First-principles data

| Formula | Symmetry | Case | Method | Ionization energy [eV] |
|---|---|---|---|---|
| Ga2AlNAs2 | Cm | (010) surface, 3.7 Å film | vdW-DF | 5.54 |